BaPb7Si4O16 [Pm]
functional: SCAN+rVV10
remark: doubtful: it includes the strain energy of another functional's geometry
alloy formation enthalpy from the Pnma parent compounds Ba2SiO4 and Pb2SiO4: -4.178 meV atom⁻¹

Ba7PbSi4O16 [Pm]
functional: SCAN+rVV10
remark: doubtful: it includes the strain energy of another functional's geometry
alloy formation enthalpy from the Pnma parent compounds Ba2SiO4 and Pb2SiO4: 3.329 meV atom⁻¹